Computed values

## noncrystalline SiO2 surface with 4.1 OH per 100 Å², etch step (*O)SiF3 + Cl2(g) → *OCl + SiClF3(g) (Cl2 breaking the last Si-O back bond; once the site has reacted with 1 HF), Si site, reactant r(Si-F) = 1.56, 1.57, 1.58 Å and r(Si-O) = 1.59 Å, rupture of the 1.59 Å bond, A_cell = 1.45 nm²
rev-vdW-DF2//r²SCAN+rVV10 results
remark: not checked against measurements; one patch of a glass that a learned potential made; one site of one small amorphous model; the surface is metastable, as it has a lower form
adsorption energy before reaction (negative if bound): -0.38 eV
reaction energy (from the separated reactants to the separated products): 1.36 eV
reaction energy (from the separated reactants to the adsorbed products, before desorption): 1.03 eV
desorption energy of the gaseous product: 0.33 eV